First-principles data

compound  case  method  remark  Bader charge of Zr (ground state) [e]  range of the initial-state Zr 3d5/2 shifts over the like atoms (highest less lowest) [eV]
bare (-111) surface of monoclinic ZrO2  surface Zr atom (bonded to 6 O and H; 1.4 Å below the adsorbate-free surface's top heavy atom; one of 3 alike) beside intact adsorbed Si2H6, coverage 0.75 per nm²  r2SCAN on r2SCAN+rVV10 geometries  at best metastable, as a reacted form is lower  2.61  0.24